Calculated properties

Q: What does rev-vdW-DF2 give for ScTaB4 (P6/mmm) (on the lattice of ScVB4)?
A: The computed bandgap is 0.00 eV.

Task: estimate the HSE result for Co8RhPt (P4/m).
Answer: computed bandgap 0.00 eV

Task: estimate the r²SCAN result for GeSbTe3 (R3m) (ε_[1-100] = -2.4%, uniaxial).
Answer: computed bandgap 0.00 eV

Task: estimate the DSH result for Cs3TaSeTe3 (R3m).
Answer: computed bandgap 3.28 eV

Task: estimate the revTPSS result for SnGe3O8 (Immm).
Answer: computed bandgap 1.57 eV

Task: estimate the HSE result for Pt3Pd3Ag3CdIn2 (Cmm2).
Answer: computed bandgap 0.00 eV

Q: What does HSE give for CaNiSi2 (R-3m)?
A: The computed bandgap is 0.00 eV.

Q: What does LDA give for bismuth selenochloride (P6_3mc)?
A: The computed bandgap is 1.21 eV.

Task: estimate the M06 result for Na2GeMoN4 (I-4) (ε_[001] = +1.6%, uniaxial).
Answer: computed bandgap 3.71 eV

Task: estimate the DD-RSH-CAM result for CaAg2GeS4 (I222) (ε_[100] = +1.5%, uniaxial).
Answer: computed bandgap 1.69 eV

Task: estimate the DD-r2SCANH result for Cd3HgSe4 (R3m).
Answer: computed bandgap 1.02 eV

Task: estimate the PBEsol+SOC result for RbKAu2SeS (Amm2) ((001) in-plane biaxial strain of +1%).
Answer: computed bandgap 1.73 eV

Q: What does r2SCAN+rVV10 give for NbRh2 (P63/mmc)?
A: The computed bandgap is 0.00 eV.

Task: estimate the HISS result for InGa4P5 (R3m) (ε_[0001] = -1%, uniaxial).
Answer: computed bandgap 2.29 eV

Task: estimate the HSE result for AgAl4 (R-3m) (fixed CoAl4 cell).
Answer: computed bandgap 0.00 eV

Task: estimate the RS-DDH result for K2OsO2Br4 (I4/mmm).
Answer: computed bandgap 4.41 eV